Within LAK on r²SCAN geometries, Ti-doped Zn₂SnO₄ (P₄₁₂₂), 6.25% Ti_Zn, 1.5×10²¹ cm⁻³ (periodically repeated neutral dopants, site with 6 O neighbors and point symmetry 2, r2SCAN lattice constants of the pristine host, no SOC) (remark: not checked against measurements) is found to have a shift of the valence band edge on doping (aligned at the host's cores) of -0.092 eV, a spectral weight kept by the valence band edge of 87 %, a share of the valence band edge on Ti of 0.2 %, a spin splitting of the valence band edge (minority minus majority) of 0.001 eV, a shift of the conduction band edge on doping (aligned at the host's cores) of 0.000 eV and a spectral weight kept by the conduction band edge of 97 %. Ge-doped GaP (F-43m, 7.7×10²⁰ cm⁻³, 3.12% of P sites substituted) (without spin-orbit coupling, periodic arrangement of neutral dopant atoms, undoped bulk r2SCAN cell dimensions) was studied in TASK on r²SCAN geometries (remark: not checked against measurements), where its shift of the valence band edge on doping (aligned at the host's cores) equals 0.219 eV, its spectral weight kept by the valence band edge equals 86 %, its share of the valence band edge on Ge equals 9.7 %, its shift of the conduction band edge on doping (aligned at the host's cores) equals 0.052 eV, its spectral weight kept by the conduction band edge equals 99 % and its share of the conduction band edge on Ge equals 0.6 %. Within TASK on r²SCAN+rVV10 geometries, 2H-MoSe₂ (P63/mmc) with a substitutional Cl_Se density of 6.7×10²⁰ cm⁻³ (2.08% of the Se sublattice) (bulk layered crystal, periodic neutral dopants, undoped r2SCAN+rVV10 lattice, site symmetry 3m, no SOC) (remark: not checked against measurements; another form is close in energy, and other methods may prefer it; its carriers are neither clearly free nor bound) is found to have a shift of the valence band edge on doping (aligned at the host's cores) of -0.020 eV, a spectral weight kept by the valence band edge of 99 %, a share of the valence band edge on Cl of 0.2 % and a spin splitting of the valence band edge (minority minus majority) of 0.037 eV. BP (F-43m) with S on 1.56% of the P sites (6.7×10²⁰ cm⁻³) (periodic array of neutral dopants, at the undoped r2SCAN lattice, no spin-orbit coupling) was studied in HSE06 on r²SCAN geometries (remark: not checked against measurements), where its shift of the valence band edge on doping (aligned at the host's cores) equals -0.038 eV, its spectral weight kept by the valence band edge equals 99 %, its share of the valence band edge on S equals 0.4 %, its shift of the conduction band edge on doping (aligned at the host's cores) equals -0.071 eV, its spectral weight kept by the conduction band edge equals 98 % and its share of the conduction band edge on S equals 2.5 %. Within TASK on r²SCAN geometries, R3m InGaZnO₄ with Ge substituted for 4% of the Ga atoms (4.9×10²⁰ cm⁻³) (layered Ga/Zn ordering, periodically repeated neutral impurities, r2SCAN lattice of the pure host crystal, spin-orbit coupling not included) (remark: not checked against measurements) is found to have a shift of the valence band edge on doping (aligned at the host's cores) of -0.022 eV, a spectral weight kept by the valence band edge of 97 %, a share of the valence band edge on Ge of 0.0 %, a shift of the conduction band edge on doping (aligned at the host's cores) of -0.084 eV, a spectral weight kept by the conduction band edge of 99 % and a share of the conduction band edge on Ge of 1.9 %. Within DFT (r2SCAN), BAs (F-43m) at 3.12% S occupancy of the As site (1.1×10²¹ S atoms per cm³) (without spin-orbit coupling, periodic arrangement of neutral dopant atoms, undoped bulk r2SCAN cell dimensions) (remark: not checked against measurements) is found to have a shift of the valence band edge on doping (aligned at the host's cores) of -0.085 eV, a spectral weight kept by the valence band edge of 98 %, a share of the valence band edge on S of 1.1 %, a shift of the conduction band edge on doping (aligned at the host's cores) of -0.106 eV, a spectral weight kept by the conduction band edge of 96 % and a share of the conduction band edge on S of 5.8 %. S-doped 2H-WSe₂ (P63/mmc, 6.25% of Se sites substituted, 2.0×10²¹ cm⁻³) (bulk layered compound, periodic impurities in the neutral charge state, lattice vectors from r2SCAN+rVV10 before doping, SOC off) was studied in r²SCAN on r²SCAN+rVV10 geometries (remark: not checked against measurements), where its shift of the valence band edge on doping (aligned at the host's cores) equals 0.016 eV, its spectral weight kept by the valence band edge equals 100 %, its share of the valence band edge on S equals 2.4 %, its shift of the conduction band edge on doping (aligned at the host's cores) equals 0.016 eV, its spectral weight kept by the conduction band edge equals 97 % and its share of the conduction band edge on S equals 1.4 %. H-doped Zn₂SnO₄ (P₄₁₂₂), 6.25% H_O, 3.1×10²¹ cm⁻³ (periodic dopant array (neutral), site among 3 Zn and 1 Sn, lattice not relaxed for doping (undoped r2SCAN), site symmetry 1, without SOC) was studied in DFT (r2SCAN) (remark: not checked against measurements; its carriers are neither clearly free nor bound), where its shift of the valence band edge on doping (aligned at the host's cores) equals -0.042 eV, its spectral weight kept by the valence band edge equals 80 % and its share of the valence band edge on H equals 0.0 %. Within LAK on r²SCAN geometries, Mo-substituted rutile GeO₂ (P42/mnm) ([Mo] = 1.5×10²¹ cm⁻³, 4.17% of Ge sites) (without spin-orbit coupling, periodic arrangement of neutral dopant atoms, undoped bulk r2SCAN cell dimensions) (remark: not checked against measurements) is found to have a shift of the valence band edge on doping (aligned at the host's cores) of -0.020 eV, a spectral weight kept by the valence band edge of 99 %, a share of the valence band edge on Mo of 0.1 %, a spin splitting of the valence band edge (minority minus majority) of 0.009 eV, a shift of the conduction band edge on doping (aligned at the host's cores) of 0.196 eV and a spectral weight kept by the conduction band edge of 94 %. Within TASK on r²SCAN geometries, InGaZnO4 (R3m) with Lu on 11.1% of the Ga sites (1.4×10²¹ cm⁻³) (crystal with Ga and Zn in separate layers, periodic array of neutral dopants, at the undoped r2SCAN lattice, no spin-orbit coupling) (remark: not checked against measurements) is found to have a shift of the valence band edge on doping (aligned at the host's cores) of 0.011 eV, a spectral weight kept by the valence band edge of 98 %, a share of the valence band edge on Lu of 0.3 %, a shift of the conduction band edge on doping (aligned at the host's cores) of 0.119 eV, a spectral weight kept by the conduction band edge of 96 % and a share of the conduction band edge on Lu of 1.3 %. β-Ga2O3 (C2/m) with Y on 1.67% of the Ga sites (6.3×10²⁰ cm⁻³) (periodic array of neutral dopants, site beside 6 O, at the undoped r2SCAN lattice, no spin-orbit coupling) was studied in LAK on r²SCAN geometries (remark: not checked against measurements), where its shift of the valence band edge on doping (aligned at the host's cores) equals -0.007 eV, its spectral weight kept by the valence band edge equals 98 %, its share of the valence band edge on Y equals 0.2 %, its shift of the conduction band edge on doping (aligned at the host's cores) equals 0.063 eV, its spectral weight kept by the conduction band edge equals 97 % and its share of the conduction band edge on Y equals 0.4 %. Within TASK on r²SCAN geometries, InAs (F-43m) at 6.25% Ca occupancy of the In site (1.1×10²¹ Ca atoms per cm³) (periodically repeated neutral impurity, at the pure host's r2SCAN+rVV10 lattice constants, SOC not included) (remark: not checked against measurements) is found to have a shift of the valence band edge on doping (aligned at the host's cores) of 0.019 eV, a spectral weight kept by the valence band edge of 96 %, a share of the valence band edge on Ca of 2.6 %, a shift of the conduction band edge on doping (aligned at the host's cores) of 0.288 eV, a spectral weight kept by the conduction band edge of 85 % and a share of the conduction band edge on Ca of 0.4 %. Within HSE06 on r²SCAN geometries, GaN (hexagonal, P63mc) with 2.78% Sc occupancy on the Ga site (1.2×10²¹ cm⁻³) (without spin-orbit coupling, periodic arrangement of neutral dopant atoms, undoped bulk r2SCAN cell dimensions) (remark: not checked against measurements) is found to have a shift of the valence band edge on doping (aligned at the host's cores) of -0.052 eV, a spectral weight kept by the valence band edge of 97 %, a share of the valence band edge on Sc of 0.7 %, a shift of the conduction band edge on doping (aligned at the host's cores) of 0.054 eV, a spectral weight kept by the conduction band edge of 98 % and a share of the conduction band edge on Sc of 0.4 %. In-doped Zn₂SnO₄ (P₄₁₂₂), 6.25% In_Zn, 1.5×10²¹ cm⁻³ (periodically repeated neutral dopants, site with 6 O neighbors and point symmetry 2, r2SCAN lattice constants of the pristine host, no SOC) was studied in LAK on r²SCAN geometries (remark: not checked against measurements; another form is close in energy, and other methods may prefer it), where its shift of the valence band edge on doping (aligned at the host's cores) equals -0.066 eV, its spectral weight kept by the valence band edge equals 95 %, its share of the valence band edge on In equals 0.2 %, its shift of the conduction band edge on doping (aligned at the host's cores) equals -0.115 eV, its spectral weight kept by the conduction band edge equals 99 % and its share of the conduction band edge on In equals 3.7 %. Zn2SnO4 (P4122) with Mo on 12.5% of the Sn sites (1.5×10²¹ cm⁻³) (periodic array of neutral dopants, at the undoped r2SCAN lattice, no spin-orbit coupling) was studied in TASK on r²SCAN geometries (remark: not checked against measurements), where its shift of the valence band edge on doping (aligned at the host's cores) equals -0.014 eV, its spectral weight kept by the valence band edge equals 97 %, its share of the valence band edge on Mo equals 0.3 %, its spin splitting of the valence band edge (minority minus majority) equals 0.009 eV, its shift of the conduction band edge on doping (aligned at the host's cores) equals 0.166 eV and its spectral weight kept by the conduction band edge equals 91 %. Within LAK on r²SCAN geometries, cubic ZnS (F-43m) with Ga on 6.25% of the Zn sites (1.6×10²¹ cm⁻³) (periodic array of neutral dopants, at the undoped r2SCAN lattice, no spin-orbit coupling) (remark: not checked against measurements) is found to have a shift of the valence band edge on doping (aligned at the host's cores) of -0.024 eV, a spectral weight kept by the valence band edge of 98 %, a share of the valence band edge on Ga of 0.5 % and a spin splitting of the valence band edge (minority minus majority) of 0.028 eV. W-substituted rutile GeO₂ (P42/mnm) ([W] = 7.5×10²⁰ cm⁻³, 2.08% of Ge sites) (neutral dopant superlattice, lattice fixed at the undoped r2SCAN value, D2h site, without SOC) was studied in TASK on r²SCAN geometries (remark: not checked against measurements; another form is close in energy, and other methods may prefer it), where its shift of the valence band edge on doping (aligned at the host's cores) equals -0.011 eV, its spectral weight kept by the valence band edge equals 100 %, its share of the valence band edge on W equals 0.0 %, its spin splitting of the valence band edge (minority minus majority) equals 0.002 eV, its shift of the conduction band edge on doping (aligned at the host's cores) equals 0.089 eV and its spectral weight kept by the conduction band edge equals 97 %. ZnO (space group P63mc) with 1.39% Be occupancy of the Zn sites (5.9×10²⁰ Be atoms per cm³) (without spin-orbit coupling, periodic arrangement of neutral dopant atoms, undoped bulk r2SCAN cell dimensions) was studied in TASK on r²SCAN geometries (remark: not checked against measurements), where its shift of the valence band edge on doping (aligned at the host's cores) equals -0.026 eV, its spectral weight kept by the valence band edge equals 97 %, its share of the valence band edge on Be equals 0.0 %, its shift of the conduction band edge on doping (aligned at the host's cores) equals 0.009 eV, its spectral weight kept by the conduction band edge equals 100 % and its share of the conduction band edge on Be equals 0.3 %. Tl-doped 3C-SiC (F-43m) with 3.12% of the C sites substituted (1.5×10²¹ cm⁻³) (without spin-orbit coupling, periodic arrangement of neutral dopant atoms, undoped bulk r2SCAN cell dimensions) was studied in LAK on r²SCAN geometries (remark: not checked against measurements), where its shift of the valence band edge on doping (aligned at the host's cores) equals -0.274 eV, its spectral weight kept by the valence band edge equals 80 %, its share of the valence band edge on Tl equals 1.6 % and its spin splitting of the valence band edge (minority minus majority) equals 0.029 eV. Cd-doped SiGe (F-43m, 7.3×10²⁰ cm⁻³, 3.12% of Ge sites substituted) (atomically ordered alloy, neutral dopants on a regular lattice, r2SCAN cell of the dopant-free crystal, SOC off) was studied in TASK on r²SCAN geometries (remark: not checked against measurements), where its shift of the valence band edge on doping (aligned at the host's cores) equals 0.382 eV, its spectral weight kept by the valence band edge equals 72 %, its share of the valence band edge on Cd equals 10 %, its shift of the conduction band edge on doping (aligned at the host's cores) equals 0.086 eV, its spectral weight kept by the conduction band edge equals 97 % and its share of the conduction band edge on Cd equals 0.9 %. Within DFT (r2SCAN), BAs (F-43m) at 3.12% Te occupancy of the As site (1.1×10²¹ Te atoms per cm³) (without spin-orbit coupling, periodic arrangement of neutral dopant atoms, undoped bulk r2SCAN cell dimensions) (remark: not checked against measurements) is found to have a shift of the valence band edge on doping (aligned at the host's cores) of -0.054 eV, a spectral weight kept by the valence band edge of 100 %, a share of the valence band edge on Te of 2.0 %, a shift of the conduction band edge on doping (aligned at the host's cores) of -0.096 eV, a spectral weight kept by the conduction band edge of 99 % and a share of the conduction band edge on Te of 6.8 %. 2H-WSe₂ (P63/mmc) with a substitutional Te_Se density of 6.7×10²⁰ cm⁻³ (2.08% of the Se sublattice) (bulk layered compound, periodic impurities in the neutral charge state, lattice vectors from r2SCAN+rVV10 before doping, SOC off) was studied in HSE06 on r²SCAN+rVV10 geometries (remark: not checked against measurements), where its shift of the valence band edge on doping (aligned at the host's cores) equals 0.003 eV, its spectral weight kept by the valence band edge equals 100 %, its share of the valence band edge on Te equals 0.7 %, its shift of the conduction band edge on doping (aligned at the host's cores) equals -0.016 eV, its spectral weight kept by the conduction band edge equals 99 % and its share of the conduction band edge on Te equals 1.5 %.